cubic Mg2RhAg in Fm-3m by r2SCAN -> interband ε_2 at 3 eV 12, interband ε_2 at 5 eV 2.7
SrNbP in P4/nmm by r2SCAN+rVV10 -> interband ε_2 at 0.5 eV 36, interband ε_2 at 0.75 eV 15, interband ε_2 at 1 eV 11, interband ε_2 at 1.25 eV 12, interband ε_2 at 1.5 eV 10, interband ε_2 at 2 eV 10
AlW4S8 in F-43m by r2SCAN -> interband ε_2 at 3 eV 8.7, interband ε_2 at 5 eV 11
cubic TiMn2Fe in F-43m by r2SCAN -> interband ε_2 at 3 eV 16, interband ε_2 at 5 eV 8.3
monoclinic Rh2PtB2 in Cc by r2SCAN -> interband ε_2 at 3 eV 16, interband ε_2 at 5 eV 11
rhombohedral Fe5Co3 in R-3m by r2SCAN -> interband ε_2 at 0.5 eV 15, interband ε_2 at 0.75 eV 31, interband ε_2 at 1 eV 36, interband ε_2 at 1.25 eV 23, interband ε_2 at 1.5 eV 20, interband ε_2 at 2 eV 20
Ag3Zn6Ga2 in C2/m by r2SCAN -> interband ε_2 at 3 eV 7.9, interband ε_2 at 5 eV 2.4
orthorhombic TiNiBi in Pmma by r2SCAN+rVV10 -> interband ε_2 at 3 eV 16, interband ε_2 at 5 eV 7.8
rhombohedral La4Mg in R-3m by r2SCAN -> interband ε_2 at 3 eV 7.4, interband ε_2 at 5 eV 3.0
orthorhombic NiSn2 in Cmce by r2SCAN -> interband ε_2 at 0.5 eV 62, interband ε_2 at 0.75 eV 38, interband ε_2 at 1 eV 35, interband ε_2 at 1.25 eV 27, interband ε_2 at 1.5 eV 27, interband ε_2 at 2 eV 34
fluorite-type iron disilicide by r2SCAN -> interband ε_2 at 0.5 eV 58, interband ε_2 at 0.75 eV 41, interband ε_2 at 1 eV 44, interband ε_2 at 1.25 eV 38, interband ε_2 at 1.5 eV 17, interband ε_2 at 2 eV 7.0
rhombohedral Mg2SbSe in R-3m by r2SCAN -> interband ε_2 at 0.5 eV 0.01, interband ε_2 at 0.75 eV 0.08, interband ε_2 at 1 eV 0.26, interband ε_2 at 1.25 eV 5.6, interband ε_2 at 1.5 eV 10, interband ε_2 at 2 eV 4.1